crystal  space group  system  functional  remark  result
amorphous SiO2 with 4.1×10¹⁴ OH/cm²  -  reaction O-H* + O-Si(OEt)3* → (O)2Si(OEt)2* + EtOH (later ligand exchange; following O-H* + Si(OEt)4 → O-Si(OEt)3* + EtOH; the grafted Si is bonded to one O of the surface), 1.45 nm² cell  rev-vdW-DF2//r2SCAN+rVV10  r2SCAN+rVV10 missed its lab check on barriers; one patch of a glass that a learned potential made  energy barrier 1.18 eV; Eb,rev referenced to the adsorbed products 0.57 eV
reaction of Pt(CH3)2(CO)2 with HCl to form Pt(CH3)Cl(CO)2 and CH4 in the gas phase  -  -  transition-state theory with Eckart tunneling on ωB97M-V//ωB97X-D3(BJ)  this method missed its lab check on rates  log10 of the per-collision reaction probability at 100 °C in the high-pressure limit -16.2; log10 of the per-collision reaction probability at 200 °C in the high-pressure limit -13.6; log10 of the per-collision reaction probability at 300 °C in the high-pressure limit -12.0; log10 of the per-collision reaction probability at 400 °C in the high-pressure limit -10.7
gas-phase electron-impact dissociative ionization GeH(NH2) + e⁻ → H⁺ + Ge(NH2) + 2e⁻  -  -  PBE0-D3(BJ)//ωB97X-D3(BJ)  not checked against measurements  0 K thermochemical limit for the reaction 16.46 eV
pseudomorphic V overlayer on clean TaC(100)  -  -  DFT-PBEsol  the same calculation in r2SCAN+rVV10 missed its lab check on wetting  ΔEf (ML 1) per atom vs. unstrained bulk metal, negative for wetting 0.93 eV; per-atom energy of added monolayer 2 with the unstrained bulk metal as zero -0.63 eV; per-atom energy of added monolayer 3 with the unstrained bulk metal as zero -0.04 eV; areal energy cost of depositing the first monolayer from the bulk metal (negative if favorable) 1.51 J m-2
freestanding (111)-oriented HfO2 thin film 5 cation layers thick, cut from the ferroelectric orthorhombic Pca2_1 phase  -  polar axis c, 1×2 cell, with 1 × (OH⁻ added on the positive face and H⁺ added on the negative face) per 90 Å² cell  LDA on r2SCAN+rVV10 geometries  not checked against measurements; sensitive to the arrangement of H  E_vac(P+ face) − E_vac(P− face) -0.83 eV
dissociative electron attachment to gas-phase WOS yielding O⁻ and WS  -  -  PBE0-D3(BJ)//ωB97X-D3(BJ)  not checked against measurements; a ground state's spin is unsure  0 K thermochemical limit for the reaction 5.66 eV
ruthenium  No. 194  impurity-diffusion jump of one silicon atom into a neighboring ruthenium vacancy, 2.7 Å jump with fractional vector 1, 1, 0  RPBE + a wind-force scattering model  the same calculation in r2SCAN missed its lab check; its sign is often wrong in transition metals  electromigration wind-force coefficient K, Z*_wind × ρ, with j parallel to the jump vector (negative = force in the direction of electron flow) 99 micro-ohm cm
amorphous InZnO_x (In/Zn = 1/5)  -  Zn atom (bonded to 4 O; 3.95 Å from the defect) at interstitial H (charge -1; as H on metal; nearest metals Zn at 1.7 Å, Zn at 1.9 Å, In at 2.5 Å, Zn at 2.6 Å and Zn at 2.7 Å)  LAK on r2SCAN geometries  such values missed their lab check; a learned potential made the glass; usually not the lowest form at this charge; the sign means little, as η is near 1  ⁶⁷Zn NMR quadrupolar coupling parameter C_Q 28.7 MHz
CFO(ads) → CF(ads) + O(ads) on the Mo(110) surface  -  -  optB88-vdW//rev-vdW-DF2  the same calculation in rev-vdW-DF2 missed its lab check  activation energy from the adsorbed reactant 0.30 eV
reaction [Ru(NO3)(H2O)5]⁺(aq) ⇌ [Ru(NO3)(OH)(H2O)4](aq) + H⁺(aq)  -  ligand, in any protonation state: nitrate  ωB97M-V/C-PCM//B3LYP-D4 with no outer waters and a literature proton hydration energy  the same calculation in ωB97M-V/SMD missed its lab check  acid dissociation constant (pKa) at 25 °C 10.9
reaction chain-C6* → 2 CCC* on Si-terminated IrSi(011) (axes b < a < c)  -  chain-C6: a chain of bare carbon atoms  rev-vdW-DF2  -  breaking C–C bond length in the transition state 2.21 angstrom; ν_imag of the transition state (magnitude, slab frozen) 378 cm^-1; total net Bader charge of the adsorbed species in the TS geometry -3.35 e; ZPVE correction to the forward barrier height -0.10 eV
NiSi  Pnma  stoichiometric crystal  r2SCAN + transition-state theory with r2SCAN vibrations  this method missed its lab check on diffusion in compounds; a lower path may exist  local Arrhenius slope −kB ∂ln D/∂(1/T) at 300 °C for net-transport, non-tracer D of Ni along c 3.39 eV; log10 of the mass-transport (non-tracer) diffusion coefficient of Ni along the c axis in cm²/s at 100 °C -45.0; log10 of the mass-transport (non-tracer) diffusion coefficient of Ni along the c axis in cm²/s at 300 °C -29.0; log10 of the mass-transport (non-tracer) diffusion coefficient of Ni along the c axis in cm²/s at 400 °C -24.6; pre-exponential factor of the net-transport (non-tracer) diffusion coefficient of Ni along the c axis 6 cm²/s; activation volume for net-transport (non-tracer) diffusion of Ni along the c axis 0.62 atomic volumes